Simulation summary

| compound | symmetry | system | experimental value | theory | remark | surface energy [J/m²] |
|---|---|---|---|---|---|---|
| SnPbS$_2$ | P$\bar{3}$m1 | (10$\bar{1}$0) slab, d$_{slab}$ = 11.9 Å | - | DFT-HSE06 | doubtful: it includes the strain energy of another functional's geometry | 0.15 |
| Fe$_2$LaC$_2$ | Fddd | (010) slab, d$_{slab}$ = 6.4 Å | - | PET-OMat-S (machine-learned potential) | - | 1.23 |
| Tl$_2$Na$_3$Br$_5$ | C2/m | (100) slab, d$_{slab}$ = 18.9 Å | - | rev-vdW-DF2 | doubtful: it includes the strain energy of another functional's geometry | 0.32 |
| Ca2NH | R-3m | (11-20) surface, 10.6 Å film | - | PET-OMat-S (machine-learned potential) | - | 1.07 |
| BiInRh | F$\bar{4}$3m | (110) slab, d$_{slab}$ = 20.5 Å | - | DFT-PBEsol | - | 0.84 |
| Pd$_4$Pt$_3$Hf | Immm | (010) slab, d$_{slab}$ = 6.0 Å | - | DFT-HSE06 | doubtful: it includes the strain energy of another functional's geometry | 1.94 |
| NH4At | P-43m | (110) surface, 9.2 Å film | - | PET-MAD-S 1.6 (machine-learned potential) | - | 0.14 |
| AlAg$_2$Mn$_2$S$_6$ | C2/m | (010) slab, d$_{slab}$ = 10.1 Å | - | DFT-r2SCAN | doubtful: it includes the strain energy of another functional's geometry | 0.36 |
| BaIn2Ga2 | I4/mmm | (100) surface, 4.7 Å film | - | DFT-r2SCAN | - | 0.67 |
| InP | P42/mnm | (100) surface, 7.2 Å film | InP (F-43m): surface energy 0.86 J/m² ((110) face, fracture surface energy) | Vashishta (force field) | - | 0.32 |
| Cu$_4$Ti$_3$Si$_2$ | P$\bar{6}$2m | (10$\bar{1}$0) slab, d$_{slab}$ = 10.5 Å | - | DFT-PBEsol | - | 2.47 |
| α-molybdenum diboride | - | (11$\bar{2}$0) slab, d$_{slab}$ = 7.5 Å | - | DFT (LDA) | doubtful: it includes the strain energy of another functional's geometry | 2.94 |